DFT results

PBEsol gives HgSnSTe (P4/mmm) (remark: without LO-TO splitting) a highest Γ-point phonon frequency of 135 cm⁻¹.